[DFT-r2SCAN] LaBeGe (P63/mmc): E_form = -0.7 eV atom⁻¹
[r2SCAN+rVV10] rhombohedral CaZnPbAs2(10-17) slab (R3m): specific surface energy = 0.6 J m⁻²
[r2SCAN+rVV10] monoclinic MgSi20As24 (C2/m): calculated electronic band gap = 0.7 eV
[DFT-r2SCAN] trigonal Hf2NbC2N (P-3m1), spin polarization neglected: E_form = -1.3 eV atom⁻¹
[DFT-r2SCAN] monoclinic Cs4ZnSe3 (P21/m): E_form = -1.3 eV atom⁻¹
[DFT-r2SCAN] trigonal ZnGeWO6 (P312): cell volume per atom = 11 Å³/atom
[DFT-r2SCAN] tetragonal Mn8Pt7Si (I4/mmm): ρ = 13.11 g/cm3, energy above the convex hull of competing phases = 43 meV per atom, cohesive energy = 5.06 eV atom⁻¹, D(EF) = 0.39 per eV per atom
[r2SCAN+rVV10] LuInS2 (R-3m): ρ = 6.09 g/cm3, energy above the convex hull of competing phases = 51 meV per atom, cohesive energy = 4.93 eV atom⁻¹
[DFT-r2SCAN] trigonal ZrSi2O6 (P-31m): E_form = -3.2 eV atom⁻¹
[DFT-HSE06] rhombohedral NaCa3TaO6 (R-3c): calculated Eg (direct) = 5.70 eV
[DFT-r2SCAN] cubic Th3HfO8 (Pm-3m): ρ = 10.16 g/cm3, energy above the convex hull of competing phases = 109 meV per atom, cohesive energy = 7.89 eV atom⁻¹
[DFT-r2SCAN] Mg2PBr (R-3m): ρ = 3.07 g/cm3, energy above the convex hull of competing phases = 81 meV per atom, cohesive energy = 3.11 eV atom⁻¹